Computed values

According to PBEsol ΔSCF on r²SCAN+rVV10 geometries, a C atom (in C2H6Al; bonded to 3 H and Al; one of 2 alike) of reacted AlMe3 (split into C2H6Al (on O) and CH3 (on Si)) on dehydrated amorphous SiO₂ with strained, exposed Si sites and 1.4 free OH/nm² (surface coverage 0.69 nm⁻²) (remark: its lab check passed, but had no case like this; one small patch, and a learned potential made the glass; the surface is metastable, as it has a lower form; other products may be lower) has a BE(C 1s) relative to E_vac of the surface prior to adsorption (single-line experimental calibration) of 289.02 eV.